DFT results

| Formula | Symmetry | Functional | Result |
|---|---|---|---|
| Zn2SiSe4 | I-42m | r2SCAN meta-GGA | Si–Se nearest-neighbor distance 2.28 angstrom; Zn–Se nearest-neighbor distance 2.46 angstrom |
| quartz-type BPO4 | P3121 | r2SCAN meta-GGA | B–O nearest-neighbor distance 1.46 angstrom; P–O nearest-neighbor distance 1.53 angstrom |
| Li2NiO2 | Immm | r2SCAN+U | Ni–O nearest-neighbor distance 1.88 angstrom; Li–O nearest-neighbor distance 1.94 angstrom |
| TlEr2Cu3S5 | No. 63 | r2SCAN meta-GGA | Cu–S nearest-neighbor distance 2.32 angstrom; Er–S nearest-neighbor distance 2.63 angstrom; Tl–S nearest-neighbor distance 3.23 angstrom |
| praseodymium stannate (Pr2Sn2O7) | No. 227 | r2SCAN meta-GGA | Sn–O nearest-neighbor distance 2.08 angstrom; Pr–O nearest-neighbor distance 2.31 angstrom |
| Ca3SnSi2O9 | No. 14 | r2SCAN meta-GGA | Si–O nearest-neighbor distance 1.60 angstrom; Sn–O nearest-neighbor distance 2.01 angstrom; Ca–O nearest-neighbor distance 2.32 angstrom |
| Rb3Sc2Cl9 | R-3c | r2SCAN+rVV10 | Sc–Cl nearest-neighbor distance 2.39 angstrom; Rb–Cl nearest-neighbor distance 3.49 angstrom |
| TlBa2YCu2O7 | P4/mmm | r2SCAN meta-GGA | Cu–O nearest-neighbor distance 1.93 angstrom; Tl–O nearest-neighbor distance 2.08 angstrom; Y–O nearest-neighbor distance 2.39 angstrom; Ba–O nearest-neighbor distance 2.61 angstrom |
| Cu2VO3(PO4) | Cm | r2SCAN meta-GGA | P–O nearest-neighbor distance 1.52 angstrom; V–O nearest-neighbor distance 1.67 angstrom; Cu–O nearest-neighbor distance 1.88 angstrom |
| Y8CN3 | No. 166 | r2SCAN+rVV10 | Y–N nearest-neighbor distance 2.43 angstrom; Y–C nearest-neighbor distance 2.46 angstrom |
| Cu2HgSiTe2S2 | No. 5 | r2SCAN meta-GGA | Si–S nearest-neighbor distance 2.17 angstrom; Cu–S nearest-neighbor distance 2.30 angstrom; Si–Te nearest-neighbor distance 2.53 angstrom; Hg–S nearest-neighbor distance 2.65 angstrom |
| PrCdSbO | No. 129 | r2SCAN meta-GGA | Pr–O nearest-neighbor distance 2.42 angstrom; Cd–Sb nearest-neighbor distance 2.91 angstrom |
| keithconnite (Pd20Te7) | - | r2SCAN meta-GGA | Pd–Te nearest-neighbor distance 2.64 angstrom |
| CdI2-type magnesium iodide | - | r2SCAN+rVV10 | Mg–I nearest-neighbor distance 2.92 angstrom |
| MnP2O7 | No. 2 | r2SCAN+U | P–O nearest-neighbor distance 1.51 angstrom; Mn–O nearest-neighbor distance 1.87 angstrom |
| YInV2O8 | I-4m2 | r2SCAN meta-GGA | V–O nearest-neighbor distance 1.70 angstrom; In–O nearest-neighbor distance 2.22 angstrom; Y–O nearest-neighbor distance 2.24 angstrom |
| Mn4P6N12S | No. 217 | r2SCAN meta-GGA | P–N nearest-neighbor distance 1.63 angstrom; Mn–N nearest-neighbor distance 2.11 angstrom; Mn–S nearest-neighbor distance 2.40 angstrom |
| Sr7H12Br2 | No. 174 | r2SCAN meta-GGA | Sr–H nearest-neighbor distance 2.40 angstrom; Sr–Br nearest-neighbor distance 3.19 angstrom |
| Ba2Fe2N3 | No. 64 | r2SCAN meta-GGA | Fe–N nearest-neighbor distance 1.80 angstrom; Ba–N nearest-neighbor distance 2.85 angstrom |
| Cs2PdH4 | No. 136 | r2SCAN+rVV10 | Pd–H nearest-neighbor distance 1.65 angstrom; Cs–H nearest-neighbor distance 3.12 angstrom |
| spinel CdCr2S4 | Fd-3m | r2SCAN meta-GGA | Cr–S nearest-neighbor distance 2.43 angstrom; Cd–S nearest-neighbor distance 2.50 angstrom |
| beta-disodium disulfide | No. 194 | r2SCAN meta-GGA | minimum S–S interatomic distance 2.16 angstrom; Na–S nearest-neighbor distance 2.79 angstrom |
| ZnPdTeO6 | No. 163 | r2SCAN meta-GGA | Te–O nearest-neighbor distance 1.94 angstrom; Pd–O nearest-neighbor distance 1.99 angstrom; Zn–O nearest-neighbor distance 2.14 angstrom |
| D019 Mn3Ga | - | r2SCAN meta-GGA | Mn–Ga nearest-neighbor distance 2.71 angstrom; minimum Mn–Mn interatomic distance 2.71 angstrom |